DFT results

- half-Heusler VFeSb: DFT (r2SCAN) theoretical smallest direct gap 1.230 eV
- Ge3SiO8 (Immm, orthorhombic), under uniaxial strain of -3.6% in the [100] direction, other dimensions fixed: DFT (PBE) mean distance to the nearest neighbour 1.814 Å, shortest distance from Si to its first shell of neighbours 1.763 Å, longest distance from Si to its first shell of neighbours 1.878 Å
- BiSbSe3 (R3m, rhombohedral): r²SCAN0 (remark: doubtful: the step to a band edge, which was taken from another method's bands, may not hold here) theoretical band gap 0.84 eV
- Nd2Ru3Fe3Si4 (P2/m, monoclinic): DFT (PBEsol) formation energy -0.57 eV/atom